Calculated properties

1. three-step thermal Rh ALD on Rh(111) (cyclopentadienylbis(ethylene)rhodium(I), then NH3, then H2), doses: 10 Pa for 2 s then 100 Pa for 10 s then 100 Pa for 10 s, with 5 s purges: a mean-field microkinetic model on r2SCAN+rVV10//rev-vdW-DF2 (worse than guessing on published processes) (remark: this model missed its lab check; the model has no sink for the precursor's carbon, so any that stays limits growth; no sign that the precursor is stable; the slab's lower magnetic state isn't used) highest temperature of the ALD window (scanned from 50 to 400 °C) 400 °C
2. thermal ALD of Ru on Ru(0001) from Ru(cymene)(tmm), then HI, then H2, doses: 10 Pa for 2 s then 100 Pa for 10 s then 100 Pa for 10 s, with 5 s purges, cymene: p-cymene, tmm: trimethylenemethane: a mean-field microkinetic model on r2SCAN+rVV10//rev-vdW-DF2 (worse than guessing on published processes) (remark: this model missed its lab check; the model has no sink for the precursor's carbon, so any that stays limits growth; no sign that the precursor is stable) highest temperature of the ALD window (scanned from 50 to 400 °C) 400 °C
3. thermal ALD of Mo on Mo(110) using MoCl4 and SiH4, doses: 10 Pa for 2 s then 100 Pa for 10 s, with 5 s purges: a mean-field microkinetic model on optB88-vdW//rev-vdW-DF2 (worse than guessing on published processes) (remark: this model missed its lab check; some by-products' volatility is assumed; near this end, the outcome rests on a by-product's vapour pressure, which is very unsure) highest temperature of the ALD window (scanned from 50 to 400 °C) 400 °C
4. thermal ALD of Ir on Ir(111) from Ir(CH2CHCH2)3, then O3, then H2, doses: 10 Pa for 2 s then 100 Pa for 10 s then 100 Pa for 10 s, with 5 s purges: a mean-field microkinetic model on optB88-vdW//rev-vdW-DF2 (worse than guessing on published processes) (remark: this model missed its lab check; the precursor already loosens a ligand as it lands; the model has no sink for the precursor's carbon, so any that stays limits growth; no sign that the precursor is stable; near this end, the outcome rests on a by-product's vapour pressure, which is very unsure) highest temperature of the ALD window (scanned from 50 to 400 °C) 350 °C